First-principles data

orthorhombic VW2NbS8 (Pmm2), neutral S vacancy defect (site 3 of 4), periodic cell with 24 atoms; HSE (remark: doubtful); total magnetic moment per cell: 3.833 μ_B
trigonal YGa2N3 (P3m1), neutral Ga vacancy defect (site 1 of 2), periodic cell with 24 atoms; r²SCAN; total magnetic moment per cell: 3 μ_B; max. atomic spin moment m_s: 0.640 μ_B
triclinic Mg2Cd3Te5 (P1), Cl-for-Te substitution (site 5 of 5), 1 out of 15; LAK (remark: doubtful: the moment doesn't fit the electron count, so bands are partly filled on this k-mesh); total magnetic moment per cell: 0.587 μ_B; max. atomic spin moment m_s: 0.038 μ_B
rhombohedral Zn3SO6 (R3), Cu-for-Zn substitution (site 3 of 3), 1 out of 12; revPBE; total magnetic moment per cell: 1 μ_B; max. atomic spin moment m_s: 0.541 μ_B
trigonal ScInAlN3 (P-3m1), Ti-for-Sc substitution, 1 out of 8; r2SCAN+rVV10 (remark: doubtful: the moment doesn't fit the electron count, so bands are partly filled on this k-mesh); total magnetic moment per cell: 0.874 μ_B; max. atomic spin moment m_s: 0.464 μ_B
anatase-type ZrO2, P-for-O substitution, 1 out of 20; GGA-PBEsol; total magnetic moment per cell: 1 μ_B; max. atomic spin moment m_s: 0.367 μ_B
MgZnO2 (R-3m), N substituting for O, under -3% of biaxial strain in the (0001) plane ({111} on the underlying cubic axes), 1 in 14; GGA-PBEsol; total magnetic moment per cell: 1 μ_B; max. atomic spin moment m_s: 0.333 μ_B
C15 TaCo2 (Fd-3m), Fe-for-Co substitution, 1 out of 16; GGA-PBE (remark: doubtful); total magnetic moment per cell: 6.319 μ_B